First-principles data

formula  symmetry  system  theory  remark  result
La2 Pt1 Sn6  Cmmm, No. 65  -  DFT-r2SCAN  -  theoretical density 7.95 g/cc; decomposition energy ΔEd (compound minus competing phases) 13 meV/atom; atomization energy per atom 4.33 eV/atom; density of states at the Fermi level 0.37 per eV per atom
Ag1 Cd1 Cs1 Se2  Cmme, No. 67  -  DFT-HSE06  -  calculated E_gap 2.56 eV
Ba1 Mn1 O2  P3_121, No. 152  -  r2SCAN+U  -  atomic volume 17.5 Å3/atom
F4 H2 Mn1  I4/mcm, No. 140  -  r2SCAN+U+rVV10  -  net magnetic moment μ 0.00 μB/atom
Cu4 Fr5 O9  Immm, No. 71  -  DFT-r2SCAN  -  theoretical density 5.86 g/cc; decomposition energy ΔEd (compound minus competing phases) 81 meV/atom
Na2AuH3  I-4m2  -  DFT-r2SCAN  -  net magnetic moment μ 0.00 μB/atom
Mg3 Mn1 O4  I4/mmm, No. 139  -  r2SCAN+U  -  largest atomic magnetic moment 4.16 μB; net magnetization 0.00 T; FM stabilisation energy against the most favourable competing order -48 meV per magnetic atom
La2 Os2 Zn1  Immm, No. 71  -  DFT-r2SCAN  -  bulk modulus B 104 GPa
Hf2 O6 Sr1 Zn1  R3, No. 146  -  DFT-r2SCAN  -  theoretical density 7.92 g/cc; decomposition energy ΔEd (compound minus competing phases) 111 meV/atom; atomization energy per atom 6.49 eV/atom
Be1 N2 Si1  P-3m1, No. 164  -  r2SCAN+rVV10  -  E_f -1.25 eV/atom
γ-CsPbI3  Pnma, No. 62  -  a fit to the RPA's screening (on r2SCAN's bands)  -  inverse screening length μ 1.07 Å⁻¹
half-Heusler NbFeBi  -  -  DFT-r2SCAN  -  E_f 0.17 eV/atom
Eu4 Pt3 Rh1  Pmm2, No. 25  -  DFT-r2SCAN  -  largest atomic magnetic moment 6.68 μB; net magnetization 1.65 T; absolute spin polarisation at the Fermi level 93 %; FM stabilisation energy against the most favourable competing order 5 meV per magnetic atom
Co2 K1 Te2  Cmmm, No. 65  -  DFT-r2SCAN  -  largest atomic magnetic moment 2.03 μB; net magnetization 0.00 T; FM stabilisation energy against the most favourable competing order -41 meV per magnetic atom
LiGd2Os  Fm-3m  -  DFT-r2SCAN  -  atomic volume 21.2 Å3/atom
B2 Li8 O7  P-1, No. 2  -  DFT-r2SCAN  -  calculated E_gap 5.19 eV
RbCrF4  P4/mmm  -  r2SCAN+U  -  atomic volume 15.7 Å3/atom
Al1 Li5 S4  Pmmn, No. 59  -  DFT-r2SCAN  -  atomic volume 17.9 Å3/atom
Ni2 Si1 Zn1  Fm-3m, No. 225  -  DFT-r2SCAN  -  theoretical density 7.87 g/cc; decomposition energy ΔEd (compound minus competing phases) 59 meV/atom; atomization energy per atom 4.23 eV/atom; density of states at the Fermi level 0.40 per eV per atom
Ag1 O3 Ru1  R-3c, No. 167  -  DFT-PBE  -  largest atomic magnetic moment 1.02 μB; net magnetization 0.00 T; FM stabilisation energy against the most favourable competing order -67 meV per magnetic atom
Co3 Ga1 S2 Sn1  R3m, No. 160  -  DFT-PBE  -  theoretical density 6.83 g/cc; decomposition energy ΔEd (compound minus competing phases) 29 meV/atom; atomization energy per atom 4.21 eV/atom; density of states at the Fermi level 0.17 per eV per atom
Be1 Te1 Zr1  R-3m, No. 166  -  rev-vdW-DF2  -  calculated E_gap 0.00 eV
K2 Mn1 O3  P-1, No. 2  -  r2SCAN+U  -  largest atomic magnetic moment 2.64 μB; net magnetization 0.00 T; FM stabilisation energy against the most favourable competing order -64.6 meV per magnetic atom
Fe1 O8 Re2  P2_1, No. 4  -  r2SCAN+U  the magnetic order is undecided  largest atomic magnetic moment 3.47 μB; net magnetization 0.00 T; FM stabilisation energy against the most favourable competing order 0.0 meV per magnetic atom
K1 O6 Sb1 Tl2  C2/m, No. 12  -  rev-vdW-DF2  -  net magnetic moment μ 0.00 μB/atom
Ga1 Gd3 S6  P2_1/c, No. 14  -  DFT-PBE  -  largest atomic magnetic moment 6.89 μB; net magnetization 0.36 T; FM stabilisation energy against the most favourable competing order -4 meV per magnetic atom
KSbS2  C2/c  -  DFT-HSE06  -  net magnetic moment μ 0.00 μB/atom
Mn4 N2 Zn1 Zr2  I4mm, No. 107  -  r2SCAN+rVV10  -  calculated E_gap 0.00 eV
Be3Al2Si5C8  R3m  -  DFT-HSE06  -  calculated E_gap 1.88 eV
Fe1 K3 O4  Pnma, No. 62  -  r2SCANh  -  calculated E_gap 1.82 eV
calcite-type AlBO3  R-3c  gap: HSE06, wavelength: 589, thickness: 500  DFT-r2SCAN  -  calculated Kane energy at the minimum direct band gap 0.20 eV
Fe1 Mo2 Nb1 Se8  Pmm2, No. 25  -  r2SCAN+rVV10  the magnetic order is undecided  net magnetic moment μ 0.08 μB/atom